Simulation summary

Calculations on P21/m MoTe2(001) on P63mc AlN(0001)A with r2SCAN+rVV10 (remark: this method failed a lab check: work of separation) yield a work of separation of 1.06 J/m².
With r2SCAN+rVV10 with HSE06 band edges, we obtain for F-43m LiZnP(110) on C2/m AlWO4(20-1) a valence offset (film less substrate) of 1.63 eV and a conduction offset (film less substrate) of 1.15 eV.
Calculations on hexagonal SrAg$_5$(10$\bar{1}$0) grown on trigonal CaMg$_2$N$_2$(0001) with r2SCAN+rVV10 (remark: this method failed a lab check: work of separation) yield a work of separation of 0.982 J/m².
Calculations on Zn$_2$InSbO$_6$ (R3) with G0W0 with the Wannier-Mott model (from r2SCAN) (remark: with the binding by the Wannier-Mott model) yield a calculated optical gap by G0W0 and the Bethe-Salpeter equation of 3.38 eV and an energy of the lowest direct exciton by G0W0 and the Bethe-Salpeter equation of 3.38 eV.
Calculations on monoclinic ZrO$_2$(111)/tetragonal AgYTe$_2$(100) with r2SCAN+rVV10 with HSE06 band edges yield a valence offset (film less substrate) of -3.40 eV and a conduction offset (film less substrate) of 0.365 eV.
Calculations on hexagonal NbAu$_2$(10$\bar{1}$0) grown on orthorhombic Al$_2$TiO$_5$(010) with r2SCAN+rVV10 (remark: this method failed a lab check: work of separation) yield a work of separation of 2.01 J/m².
With r2SCAN+rVV10, we obtain for face-centered cubic Au(100) grown on chalcopyrite AgInTe$_2$(001) a shortest distance across of 2.71 Å and an interface dipole of -0.296 eV.
With r²SCAN, we obtain for double perovskite Ca$_3$TeO$_6$ a shear modulus of 69 GPa and a Young's modulus of 175 GPa.
Calculations on monoclinic LuNbO$_4$(110) grown on trigonal BaMg$_2$Bi$_2$(10$\bar{1}$1) with r2SCAN+rVV10 yield a work of separation of 1.03 J/m², a shortest distance across of 2.03 Å and an interface dipole of -1.60 eV.
Calculations on monoclinic ZrSe$_3$(001)/columbite-type CaNb$_2$O$_6$(010) with r2SCAN+rVV10 with HSE06 band edges yield a valence offset (film less substrate) of 2.67 eV and a conduction offset (film less substrate) of -1.67 eV.
Calculations on Li/GaAs(001) with r2SCAN with HSE06 band edges (remark: this method failed a lab check: a barrier's change between two contacts on one III–V crystal; this method failed a lab check: a barrier's change between two nitrides or other such compounds on Si or Ge) yield an electron barrier of 0.000900 eV and a hole barrier of 1.22 eV.
With r2SCAN+rVV10, we obtain for hexagonal CdS(10$\bar{1}$0) grown on tetragonal AgLaOS(001) a work of separation of 0.837 J/m², a shortest distance across of 2.55 Å and an interface dipole of 0.614 eV.